First-principles data

crystal, space group, system, functional, remark, principal ¹⁴N hyperfine value (smallest in size) [MHz], principal ¹⁴N hyperfine value (middle in size) [MHz], principal ¹⁴N hyperfine value (largest in size) [MHz], core-polarization part of the isotropic ¹⁴N hyperfine coupling [MHz]
wurtzite AlN, P63mc, "C on N's site next to Li on Al's site, charge 0, spin 1/2, about Cs symmetry, nucleus: N with 1 C at 1.55 Å and 3 Al at 1.87 to 2.04 Å, 1.55 Å from the atom with the most spin", HSE06, this charge is never the stable one, -3.77, -4.45, 10.8, -4.21